We ran PBEsol with a finer k-mesh on r2SCAN+rVV10 geometries on a shorted MIM capacitor with a wurtzite AlN(0001) dielectric and W(110) electrodes (single-domain film of 12 cation layers, sharp interfaces, bcc W electrodes strained to the film lattice) (remark: the same calculation in r2SCAN+rVV10 missed its lab check; includes any change in the interface's bonding) and found that its ΔΦ_B for electrons (P away from electrode − P toward electrode) is -0.74 eV.
We ran PBEsol with a finer k-mesh on r2SCAN+rVV10 geometries on ferroelectric t-BaTiO3(001) (P4mm) between (001)-oriented iridium plates with no voltage across them (16 cation planes thick, ending in TiO2 below and BaO above, fcc Ir strained to fit the film, abrupt single-domain model, at the bottom electrode) (remark: the same calculation in r2SCAN+rVV10 missed its lab check; carriers spilled into the film in r2SCAN+rVV10, so barriers and fields reflect a pinned band edge, not the interface; includes any change in the interface's bonding) and found that its ΔΦ_B for electrons (P away from electrode − P toward electrode) is 0.51 eV.
When a short-circuited TaC(111)/ZrO2(001)/TaC(111) capacitor with a polar Pca2_1 film and Ta-terminated electrodes (8 cation monolayers, rocksalt TaC epitaxially strained to the ferroelectric, atomically sharp interfaces, monodomain, P referenced to the Fm-3m fluorite phase) is calculated with r2SCAN+rVV10 (remark: this method missed its lab check; includes any change in the interface's bonding), the ΔΦ_B for electrons (P away from electrode − P toward electrode) is -0.57 eV, the thick-film-scaled change in the interfacial barrier E_C − E_F on ferroelectric switching (P away from minus toward the electrode) is -0.50 eV and the λ_eff is -0.040 Å.
We ran PBEsol with a finer k-mesh on r2SCAN+rVV10 geometries on a short-circuited SrNbO3/KNbO3/SrNbO3 (001) capacitor with a tetragonal P4mm film and SrO-terminated electrodes (t_FE = 17 cation layers, NbO2-terminated, cubic perovskite SrNbO3 strained to the FE lattice, sharp interfaces, single domain) (remark: the same calculation in r2SCAN+rVV10 missed its lab check; sensitive to the k-mesh; carriers spilled into the film in r2SCAN+rVV10, so barriers and fields reflect a pinned band edge, not the interface; rough, as the potential in the film isn't linear; includes any change in the interface's bonding) and found that its ΔΦ_B for electrons (P away from electrode − P toward electrode) is -0.03 eV.
When ferroelectric t-PbTiO3(001) (P4mm) between (001)-oriented platinum plates with no voltage across them (17 cation planes thick, ending in TiO2, fcc Pt strained to fit the film, abrupt single-domain model, with Hf in place of all the outermost cations at its top interface, at the top electrode) is calculated with r2SCAN+rVV10 (remark: this method missed its lab check; includes any change in the interface's bonding), the ΔΦ_B for electrons (P away from electrode − P toward electrode) is -1.14 eV, the thick-film-scaled change in the interfacial barrier E_C − E_F on ferroelectric switching (P away from minus toward the electrode) is -1.09 eV and the λ_eff is -0.052 Å.
When an MFM capacitor at V = 0 (film: Pca21 Hf0.5Zr0.5O2 (111), both electrodes: Ru (0001)) (6 cation planes thick, ordered alloy, hcp Ru strained to fit the film, abrupt single-domain model, polarization counted from cubic fluorite, with Y in place of all the outermost cations and 1/2 O removed for each outermost cation at its top interface, at the bottom electrode) is calculated with PBEsol with a finer k-mesh on r2SCAN+rVV10 geometries (remark: the same calculation in r2SCAN+rVV10 missed its lab check; includes any change in the interface's bonding), the ΔΦ_B for electrons (P away from electrode − P toward electrode) is -0.20 eV.
When (0001)-oriented wurtzite GaN between short-circuited (110)-oriented RuAl electrodes (8-cation-layer film, RuAl electrodes (CsCl structure) strained to the film's lattice, monodomain, sharp interfaces) is calculated with spin-polarized r2SCAN+rVV10 on geometries relaxed without spin (remark: the same calculation in r2SCAN+rVV10 missed its lab check; the electrode is strained by up to 7.6%; includes any change in the interface's bonding), the ΔΦ_B for electrons (P away from electrode − P toward electrode) is -0.43 eV.
When a shorted capacitor of tetragonal (P4mm) PbTiO3 (001) between RuO2-ended SrRuO3(001) electrodes (17 cation planes thick, ending in PbO, cubic perovskite SrRuO3 strained to fit the film, abrupt single-domain model) is calculated with RPBE on r2SCAN+rVV10 geometries (remark: the same calculation in r2SCAN+rVV10 missed its lab check; a band edge is near the Fermi level in r2SCAN+rVV10, so carriers may spill into the film; includes any change in the interface's bonding), the ΔΦ_B for electrons (P away from electrode − P toward electrode) is 1.22 eV.